Computed values

[Cu(NH$_{3}$)$_{4}$]+ in aqueous media, four-coordinate tetrahedral, total spin 0 by B3LYP-D4/C-PCM with no outer waters → Cu–N(NH3) distance 2.145 Å